DFT results

optB88-vdW predicts that GeRu$_4$SnZn$_2$ in P4/mmm, no. 123 (2 + 2 superlattice) has a volume of 14.9 Å3/atom. PET-OMat-S (machine-learned potential) predicts that AgBiLi$_2$ in F-43m, no. 216 has a heat of formation of -0.35 eV/atom. PBE+D3(BJ) predicts that a sheet of PtSSe (remark: doubtful) has an EA of 4.10 eV. DFT-LDA predicts that CdSe$_2$Te$_2$Zn$_3$ in P3m1, no. 156 (remark: doubtful) has an elastic stiffness c44 of 17.44 GPa, a ν (Hill average) of 0.352, a longitudinal sound velocity v$_l$ (polycrystalline) of 3.750 km/s, a transverse acoustic velocity v$_T$ in polycrystalline form of 1.790 km/s and a θ$_D$ from elastic constants of 203.0 K. DFT (PBEsol) gives GeO$_4$Zr in Pc, no. 7 (remark: doubtful) an average electron effective mass of 0.94 m₀. DFT (PBEsol) predicts that CrF$_2$MnN$_2$ in Cmmm, no. 65 (1 + 1 superlattice) has a mass density of 4.316 g cm⁻³, a nearest-neighbor distance averaged over all atoms of 1.885 Å, a cell parameter a of 6.214 Å, a unit cell dimension b of 7.562 Å, a cell length c of 2.832 Å and an average distance d$_{avg}$ from Cr to the 6 nearest atoms of 1.907 Å. BLYP predicts that AgAuO$_4$TlY in P3m1, no. 156 (1 + 1 superlattice) (remark: doubtful: it includes the strain energy of another functional's geometry) has a heat of formation of -1.41 eV/atom. rev-vdW-DF2 predicts that a sheet of MoSSe (two layers, turned 180°, S over a hollow) (remark: doubtful) has an EA of 3.89 eV. DFT (PBE) gives Ba$_2$O$_6$RuTi in P4/mmm, no. 123 a volume of 13.1 Å3/atom. rSCAN predicts that Ir$_4$RuTiW$_2$ in Pmm2, no. 25 (1 + 1 superlattice) has a DOS within ~0.4 eV of E$_F$ of 0.637 states/eV per atom. GFN1-xTB (tight binding) gives CuAu-ordered AsGa$_2$P (1 + 1 superlattice) a bulk modulus B of 63 GPa. r2SCAN meta-GGA gives CdHg$_2$MgTe$_4$ in Pc, no. 7 (2 + 2 superlattice) (remark: doubtful: it includes the strain energy of another functional's geometry) a heat of formation of -0.49 eV/atom.